W-Ga-Al compound W2Ga2Al7 (space group C2/m, no. 12) by r2SCAN → real relative permittivity (n² − k²) at 633 nm 12, imaginary part of the dielectric function at 633 nm 19
calcium rhodium copper arsenide (Ca2Rh3CuAs4) (space group P-4m2, no. 115) by r2SCAN → real relative permittivity (n² − k²) at 633 nm -5.5, imaginary part of the dielectric function at 633 nm 8.9
Y-Sc-Ir compound Y5Sc4Ir4 (space group I4/m, no. 87) by r2SCAN → real relative permittivity (n² − k²) at 633 nm 0.02, imaginary part of the dielectric function at 633 nm 16
Sc-Ti-Ir compound ScTi5Ir6 (space group Immm, no. 71) by r2SCAN → real relative permittivity (n² − k²) at 633 nm 15, imaginary part of the dielectric function at 633 nm 31
Sr2PdAu3As4 (space group P-4m2) by r2SCAN → real relative permittivity (n² − k²) at 633 nm -1.3, imaginary part of the dielectric function at 633 nm 9.1
Ni2SbTe (space group Pbcm, no. 57) by r2SCAN → real relative permittivity (n² − k²) at 633 nm -9.8, imaginary part of the dielectric function at 633 nm 13
CaPdAuGa2 (space group P4/nmm) by r2SCAN → real relative permittivity (n² − k²) at 633 nm -15, imaginary part of the dielectric function at 633 nm 17
La-Ag-In compound La2AgIn7 (space group P4mm, no. 99) by r2SCAN → real relative permittivity (n² − k²) at 633 nm -5.0, imaginary part of the dielectric function at 633 nm 28
Pt2CuZn8 (space group Immm) by r2SCAN → real relative permittivity (n² − k²) at 633 nm -13, imaginary part of the dielectric function at 633 nm 16
NaCl-type LaS by r2SCAN+rVV10 → real relative permittivity (n² − k²) at 633 nm -3.4, imaginary part of the dielectric function at 633 nm 2.0
ScMg12 (space group I4/mmm) by r2SCAN → real relative permittivity (n² − k²) at 633 nm -27, imaginary part of the dielectric function at 633 nm 24
NiCu3Al2 (space group Cmmm) by r2SCAN → real relative permittivity (n² − k²) at 633 nm -0.47, imaginary part of the dielectric function at 633 nm 11